Computed values

r²SCAN predicts that an O atom (bonded to 3 In at 2.05 to 2.13 Å) in low-density a-InGaZnO4 model with ρ = 5.53 g·cm⁻³ (pristine, quenched model 3) (remark: such values missed their lab check; a learned potential made the glass) has a ¹⁷O quadrupole coupling C_Q (eQV_zz/h) of 3.14 MHz and a ηQ of 0.43.